ordered In0.25Al0.75As (P-43m, cubic), Ga_{Al} center, ordered alloy, at the chemical-potential limit that minimizes the defect formation energy, μ_Ga = -0.13 eV and μ_Al = -0.47 eV referenced to the elements / r²SCAN with HSE06 band edges (remark: not checked against measurements) / defect formation energy of the 0 charge state for EF at the valence band edge: 0.04 eV / formation energy for EF in the middle of the band gap: 0.04 eV
layer of atomic oxygen on the (10-11) surface of ruthenium, O areal density 4.5 atoms nm⁻² / BEEF-vdW on rescaled rev-vdW-DF2 geometries (remark: the same calculation in rev-vdW-DF2 missed its lab check on pure metals) / average adsorption energy per O atom relative to H2O(g) − H2(g), negative if exothermic: -0.37 eV
ordered Hf0.5Zr0.5O2 (Pc, monoclinic), Ta_{Hf} center, polar orthorhombic phase, Hf and Zr in alternate (001) planes, charge 0, spin 1/2, about C1 symmetry, nucleus: O with 1 Ta at 2.12 Å, 2 Zr at 2.15 to 2.25 Å and 1 Hf at 2.25 Å, 2.12 Å from the atom with the most spin / DFT-HSE06 / ¹⁷O A-tensor eigenvalue of smallest magnitude: 4.46 MHz / intermediate-magnitude principal value of the ¹⁷O hyperfine tensor: 5.41 MHz / oxygen-17 hyperfine interaction tensor eigenvalue farthest from zero: -5.75 MHz / core-polarisation term of the isotropic ¹⁷O HFCC: 1.37 MHz
reaction NiCl* → Ni* + Cl* on Ni-terminated δ-Ni2Si(100) (axes b < a < c) precovered with 15.3 Si per nm², surface cell area 1.05 nm² / optB88-vdW//rev-vdW-DF2 (remark: the same calculation in rev-vdW-DF2 missed its lab check on clean surfaces' barriers; a bond is so stretched that an adsorbate may be little more than its pieces; the barrier may be far too high, as the path may not begin at the reactant's lowest pose) / activation energy from the adsorbed reactant: 0.47 eV
hydroxylated monoclinic-phase HfO2 (-111), OH site density 2.3 per nm² terminal plus 2.3 per nm² bridging, reaction O-H* + TaCl5 → O-TaCl4* + HCl (first ligand exchange), 1.31 nm² surface cell / r²SCAN+rVV10 (remark: this method missed its lab check on barriers; other bonds change too; the path ends above the lowest product, and the step's own rise may be far lower; the saddle may be that of another motion) / overall kinetic barrier for reaction and desorption (largest cumulative climb between any state and a later one): 1.81 eV
clean GaAs(111)A-(2×2) surface, reaction PH2C(CH3)3(g) → PHC(CH3)3* + H* (dissociative adsorption; PHC(CH3)3 goes to the Ga atom and H to the As atom) at two bonded surface atoms (bare Ga and bare As), 1.66 nm² surface cell / HSE06-D3(BJ)//r²SCAN+rVV10 (remark: r2SCAN+rVV10 missed its lab check on barriers) / activation barrier relative to the adsorbed state: 1.43 eV / transition-state energy relative to the separated reactants: 0.34 eV / ΔE‡_rev: 0.91 eV
Ga2O3 with an amorphous structure, O atom (neighbours Ga at 1.86 Å (which has 4 O), Ga at 1.90 Å (5 O), Ga at 2.02 Å (6 O)), undefected host, quenched structure no. 8, broadening width 1 eV, energies corrected to reproduce the experimental peak in ZnO / LAK with a full core hole on r²SCAN geometries (remark: such values missed their lab check; a learned potential made the glass) / O K-edge absorption threshold (taken at a cross-section of 0.25 Mb): 532.81 eV / O K-edge absorption centroid position in the 528–548 eV window: 538.60 eV / O K-edge XANES peak energy (peak 1 of 3): 535.2 eV / hν at the 2nd of 3 O K-edge absorption maxima: 538.0 eV / E_peak (O K-edge absorption, peak 3 of 3): 545.3 eV
hydroxylated hexagonal La2O3(0001) (10.0 OH/nm²), O atom (in C6H17HfN2O; bonded to H and Hf, and to La of the surface; accepting an H bond from O) of the adsorbed product of the step O-Hf(NEtMe)3* + H2O → O-Hf(NEtMe)2(OH)* + HNEtMe (earlier: Hf(NEtMe)4 binds at O-H and loses NEtMe as HNEtMe), coverage = 0.83/nm2 / PBEsol ΔSCF on r²SCAN+rVV10 geometries (remark: not checked against measurements; one of several forms of this termination; the surface is metastable, as it has a lower form; the product may have lower forms; a little less sure, as it converged slowly) / ΔBE(O 1s) vs. gas-phase H2O (reference O bonded to 2 H): -5.02 eV
gas-phase insertion MoH2(EtCp)2 + SiH2 → MoH(EtCp)2(SiH3) / PW6B95-D3(BJ)//ωB97X-D3(BJ) (remark: the same calculation in ωB97M-V missed its lab check on activation energies) / TS enthalpy at 298 K relative to separated reactants (singlet pathway, step 2 of 2): -105.5 kJ/mol
C (Fd-3m, cubic), Be_{C}–Si_{C} pair, lowest-energy structure taken separately for each charge / DFT-HSE06 / ΔEf (q = 0) at a hydrostatic volume change ΔV/V0 = -1.5%: 378 meV / ΔEf (q = 0) at a hydrostatic volume change ΔV/V0 = +1.5%: -376 meV / E_f(ε) − E_f(0) for charge state q = 0, biaxial strain ε = -2% in the (001) plane, most favorable orientation: 852 meV / E_f(ε) − E_f(0) for charge state q = 0, biaxial strain ε = +2% in the (001) plane, most favorable orientation: -919 meV / formation enthalpy change of the defect in charge state 0 with uniaxial loading along [110] to -1% strain, preferred orientation: 80 meV / formation enthalpy change of the defect in charge state 0 with uniaxial loading along [110] to +1% strain, preferred orientation: -344 meV
CuAu-I ordered InGaAs2 (P-4m2), Te on As's site next to Zn on Ga's site, In and Ga in alternate (001) planes (the real alloy is mostly random), charge 0, atom: Zn with 3 As at 2.43 to 2.44 Å and 1 Te at 2.74 Å, part of the defect / r²SCAN ΔSCF (remark: such values missed their lab check, which had only other elements; one k-point can split like atoms by about 0.3 eV) / Zn 2p core-level shift with respect to Zn_Ga in the -1 charge state: 0.43 eV / Zn 2p BE shift due to initial-state effects, relative to the Zn-on-Ga defect at q = -1: 0.40 eV / final-state relaxation contribution to the Zn 2p BE shift (reference: Zn on the Ga sublattice at charge -1): 0.03 eV
lone Cs atom on a free-standing 1H-MoS2 sheet, one layer thick, with Re substituting for one Mo, where the atom settles on the sheet / r²SCAN+rVV10 / net Bader charge of Cs: 0.91 e / shortest cesium–sulfur distance: 3.43 Å